At the HSE06 on r²SCAN geometries level, an O atom (bonded to 1 Ga and 2 Zn; 3.01 Å from the defect) at interstitial H (charge -1; as H on metal; nearest metals Ga at 1.7 Å, Zn at 1.7 Å, Ga at 3.0 Å, In at 3.3 Å and Ga at 3.4 Å) in amorphous InGaZnO4 (a-InGaZnO4) (remark: such values missed their lab check; a learned potential made the glass; the structure isn't a minimum in HSE06; usually not the lowest form at this charge) shows a ¹⁷O quadrupolar coupling constant C_Q of 5.04 MHz.